r2SCAN run on ZnInGaO4 [R3m], gold substitutional on zinc (AuZn), ordered model, q = +1 finished: displacement of Au from the lattice site = 0.42 Å